DFT results

1. NaInI4 (sodium tetraiodoindate) (Pmn21, orthorhombic): r²SCAN+rVV10 formation energy -0.87 eV per atom